TiVMo2O6 (space group R3) | r2SCAN-L (remark: doubtful: the run may have ended in a false, metastable or unconverged electronic or spin state) | DOS within ~0.2 eV of EF: 0.431 states/eV per atom | spin polarization around the Fermi energy: -28.18 % | largest single-site spin moment (m_max): 1.561 Bohr magnetons